Calculated properties

In-Ga-Zn oxide (amorphous, 1:3:6 metal atomic ratio), Zn atom (bonded to 5 O; 3.51 Å from the defect) at an O vacancy holding one H (charge -1; as H on metal; the missing O was bonded to 1 In, 1 Ga and 2 Zn; nearest metals Ga at 1.9 Å, Zn at 2.0 Å, Zn at 2.3 Å, In at 2.9 Å and Zn at 3.5 Å) by DFT-r2SCAN (remark: such values missed their lab check; a learned potential made the glass; it may ionize in a larger cell; metals trap two of the electrons, and in HSE06 such forms are almost never as stable as charge +1) -> nuclear quadrupole coupling constant C_Q of ⁶⁷Zn -17.4 MHz, quadrupolar asymmetry parameter ηQ 0.87
amorphous HfO2 between TaN(001) electrodes with 4.8 more O per nm², Ta atom (bonded to 1 O at 1.97 Å and 5 N at 2.17 to 2.25 Å; in the electrode's outer plane) in a stack by DFT-r2SCAN (remark: one small model of the interface; the stack has a lower, rebuilt form) -> ground-state Bader charge of Ta 2.29 e
HfO2:Sn (Pca2₁, Sn on 3.12% of cation sites), fully relaxed (zero stress), one Hf31SnO64 SQS realization, single ferroelectric domain, Voigt axes 1 ∥ long lattice vector and 3 ∥ P counted from fluorite by DFT-HSE06 (remark: not checked against measurements) -> stiffness coefficient C11 354 GPa, stiffness coefficient C22 419 GPa, stiffness coefficient C33 409 GPa, stiffness coefficient C23 129 GPa, stiffness coefficient C13 93 GPa, stiffness coefficient C12 134 GPa
hexagonal La2O3, O–O defect pair (O_i–O_i), energetically preferred configuration in each charge state by DFT-HSE06 (remark: the pair may not be bound; not checked against measurements) -> (0/-2) charge transition level above the VBM at -1.5% hydrostatic volume change 1.922 eV, (0/-2) charge transition level above the VBM at +1.5% hydrostatic volume change 1.892 eV, ε(0/-2) − E_VBM at -2% biaxial (001) strain 1.952 eV, ε(0/-2) − E_VBM at +2% biaxial (001) strain 1.771 eV, (0/-2) charge transition level above the VBM at -1% strain under uniaxial stress along [100], most favorable defect orientation 1.899 eV, (0/-2) charge transition level above the VBM at +1% strain under uniaxial stress along [100], most favorable defect orientation 1.906 eV
product complex of the gas-phase reaction Si(CH3)3(N(CH3)2) + Si(O)(OSiH3)3 → Si(CH3)3(N(CH2)(CH3)) + Si(OH)(OSiH3)3, doublet; second reactant: a molecular model of a non-bridging oxygen, which is an Si-O radical; surface modeled: silica by PBE0-D3(BJ)//ωB97X-D3(BJ) (remark: not checked against measurements) -> enthalpy relative to the separated reactants at 298 K -176.5 kJ mol⁻¹
bare Cu(111), reaction Ru(tmm)(CO)3 → Ru(tmm)(CO)2* + CO* (Ru(tmm)(CO)3 = tricarbonyl(trimethylenemethane)ruthenium) at a full inhibitor layer of acetylacetone (enol) (bound by Hacac → C5H7O2* + ½ H2; 2.7 per nm²), less one molecule per cell,, 1.48 nm² cell by rev-vdW-DF2//r2SCAN+rVV10 (remark: not checked against measurements; an unconfirmed saddle; the inhibitors move aside, over an unknown barrier) -> apparent barrier (transition state vs. separated reactants) 0.04 eV, activation energy Ea referenced to the adsorbed state 0.51 eV, ΔETS = ETS(with inhibitor) − ETS(without inhibitor), best site on each surface 0.11 eV
adsorbate-free α-Al2O3(0001), ordered monolayer of the sulfonic acid C10H5F17O3S (R-SO3H → RSO3* + H*, R = 1H,1H,2H,2H-perfluorodecyl, H* on a surface anion), surface density 2.56 molecules per nm², 1 in each cell by rev-vdW-DF2 (remark: this kind of calculation missed its lab check; such tilts were far too large) -> θ_tilt of the chains (vs surface normal) 55 deg
amorphous HfO2 on amorphous In3GaZn2O8, O vacancy (charge 0; 1.6 Å into the amorphous In3GaZn2O8 from the interface; nearest its centre are Zn at 1.9 Å, In at 2.2 Å and In at 2.2 Å) in a stack by PBEsol on HSE06 geometries (remark: atoms' shifts narrowly missed their lab check; one small model of the interface) -> initial-state Zn 2p binding energy shift due to the defect, for a single atom 1.9 Å from the defect centre 0.70 eV, initial-state contribution to the defect-induced In 3d binding-energy shift ΔEB of an individual atom 2.2 Å from the defect center (algebraically lower of 2 distinct shifts at that distance) 0.29 eV, initial-state contribution to the defect-induced In 3d binding-energy shift ΔEB of an individual atom 2.2 Å from the defect center (algebraically higher of 2 distinct shifts at that distance) 0.44 eV, initial-state Hf 4f binding energy shift due to the defect, for a single atom 2.4 Å from the defect centre 0.13 eV, initial-state O 1s binding energy shift due to the defect, for a single atom 2.4 Å from the defect centre 0.58 eV, initial-state contribution to the defect-induced O 1s binding-energy shift ΔEB of an individual atom 2.6 Å from the defect center (algebraically lower of 2 distinct shifts at that distance) 0.34 eV
wurtzite GaN [P63mc], interstitial Ti, charge +2, spin 1, about C3v symmetry, nucleus: Ga with 4 N at 1.94 to 1.98 Å, 3.79 Å from the atom with the most spin, mean of 3 alike by PBEsol on HSE06 geometries -> ⁶⁹Ga nuclear quadrupole coupling eQV_zz/h 8.82 MHz, spin density integrated over the atom's Voronoi cell 0.006 electrons
gaseous BCl2(AsH3), name: (arsine)dichloroboron by binary-encounter-Bethe (BEB) theory on Hartree-Fock orbitals with an ωB97M-V threshold (remark: not checked against measurements) -> electron-impact total ionization cross section (TICS) at 8 eV 0.364 Å², electron-impact total ionization cross section (TICS) at 10 eV 0.791 Å², electron-impact total ionization cross section (TICS) at 12 eV 1.19 Å², electron-impact total ionization cross section (TICS) at 15 eV 2.66 Å², electron-impact total ionization cross section (TICS) at 20 eV 5.89 Å², electron-impact total ionization cross section (TICS) at 30 eV 10.1 Å²
V_O with 2 added H near the a-Al2O3/a-InGaZn4O7 interface, within non-crystalline Al2O3, 0.2 Å from interface no. 1 by DFT-HSE06 (remark: one site in one model; a nearby site is lower; a lower state of another sort isn't counted; a lower structure may be missing; the passivant doesn't stay bonded at the defect; not checked against measurements) -> total binding energy with respect to 2 isolated H atoms (positive = stable), Fermi level at the a-InGaZn4O7 valence band edge 8.51 eV, binding energy against dissociation into 2 free H atoms (positive = bound), at EF = EV + Eg/2 of amorphous InGaZn4O7 6.04 eV
bare TiN(100) surface, reaction [C2H6N]* + Ru(tmm)(CO)3 → [C2H6N]Ru(tmm)(CO)2* + CO (Ru(tmm)(CO)3 = tricarbonyl(trimethylenemethane)ruthenium) at a full inhibitor layer of bis(dimethylamino)dimethylsilane (bound by SiMe2(NMe2)2 → SiC4H12N* + C2H6N*; 1.1 per nm²), supercell area of 1.78 nm² by r2SCAN+rVV10 (remark: its electronic state is in doubt) -> qB(reacting N, TS) from Bader charge analysis -1.17 e, qB(reacting Ru, TS) from Bader charge analysis 0.77 e, qB(reacting C, TS) from Bader charge analysis 0.82 e